The reaction O-H* + HfCp(NMe2)3 → O-Hf(C5H5)(NMe2)2* + HNMe2 (HfCp(NMe2)3 = (cyclopentadienyl)tris(dimethylamido)hafnium) at a full inhibitor layer of butyl(dimethylamino)dimethylsilane (bound by SiMe2(nBu)(NMe2) + H* → SiC6H15* + C2H7N; 2.1 per nm²), less one molecule per cell, on a-SiO$_{2}$ (4.1 OH/nm²) (1.45 nm² slab cell, gas phase at 10 Pa) was studied in transition-state theory on rev-vdW-DF2//r²SCAN+rVV10 (remark: not checked against measurements; an unconfirmed saddle; one patch of a glass that a learned potential made; the slab has a lower form; with estimated vibrations), where its Arrhenius activation energy of the reaction from the adsorbed state at 250 °C equals 0.07 eV, its log10 of the rate constant from the adsorbed state in s⁻¹ at 250 °C equals 11.1, its log10 of the reverse rate constant in s⁻¹ at 250 °C equals 6.8 and its log10 of the reactive sticking probability at 250 °C equals -0.3.